DFT results

formula & case & theory & remark & surface energy (chemical potentials midway between the pure elements' limits) [J/m²] \\
\hline
WSi2 & (4 3 -1) surface, C11b structure, unreconstructed, vicinal to (110), second lowest-energy edge termination in PBEsol at midway chemical potentials, whose least coordinated atom is Si with 5 neighbours, with 1 more Si atom per period than the crystal and its terraces would have & r²SCAN+rVV10 on rescaled PBEsol geometries & not checked against measurements & 2.83 \\